DFT results

With PBEsol, we obtain for RuPdPtNi (space group Pmmm) (on the lattice of RuCoPtNi) a density of states within about 0.2 eV of the Fermi level of 1.316 states/eV per atom, a mean Fermi velocity of 3.319 10⁵ m/s and a largest spin moment on one atom of 0.001 μB.
With TPSS, we obtain for Ni₃Cu₃Sn₂ (space group Pmm2) (under biaxial strain of +1% in the (001) plane) a density of states within about 0.2 eV of the Fermi level of 0.537 states/eV per atom.
With r2SCAN, we obtain for a 2D sheet of TaMoS₂Se₂ (ε_biax = +0.5% in plane) a density of states within about 0.2 eV of the Fermi level of 0.363 states/eV per atom.
Calculations on TiAg (space group P4/nmm) with optB88-vdW yield a density of states within about 0.2 eV of the Fermi level of 0.572 states/eV per atom and a mean Fermi velocity of 4.177 10⁵ m/s.
With SCAN, we obtain for SnMg (space group Fm-3m) a density of states within about 0.2 eV of the Fermi level of 0.575 states/eV per atom and a mean Fermi velocity of 10.31 10⁵ m/s.
With r²SCAN+rVV10, we obtain for CoNiGeSi (space group P2₁) (under biaxial strain of -1.5% in the (010) plane) a density of states within about 0.2 eV of the Fermi level of 0.447 states/eV per atom.
Calculations on Cu3CSe (space group Amm2) (+0.8% uniaxial strain along [010]) with PBE yield a density of states within about 0.2 eV of the Fermi level of 0.496 states/eV per atom, an energy relative to the unstrained cell of 0.176 meV/atom and a uniaxial stress, positive in tension of 0.371 GPa.
Calculations on PdNi3Si4 (space group Pm) with r2SCAN yield a density of states within about 0.2 eV of the Fermi level of 0.288 states/eV per atom.
With PBEsol, we obtain for BaSrCr₂O₆ (space group Fm3̄m) (remark: not the ground state) a density of states within about 0.2 eV of the Fermi level of 0.714 states/eV per atom, a spin polarisation near the Fermi level of 90.92 % and a largest spin moment on one atom of 1.828 μB.
With r2SCAN, we obtain for Co₂ZrSi₂ (space group I4/mmm) (under biaxial strain of -1% in the (110) plane) a density of states within about 0.2 eV of the Fermi level of 0.439 states/eV per atom, an energy relative to the unstrained cell of 3.740 meV/atom and a mean in-plane stress, positive in tension of -4.551 GPa.
With PBEsol, we obtain for BaSiSb₂ (space group P3m1) (fixed EuSiSb₂ cell) a density of states within about 0.2 eV of the Fermi level of 0.834 states/eV per atom and a mean Fermi velocity of 3.312 10⁵ m/s.
With optB88-vdW, we obtain for Sn₂Si₃C₅ (space group R3m) a density of states within about 0.2 eV of the Fermi level of 0.148 states/eV per atom.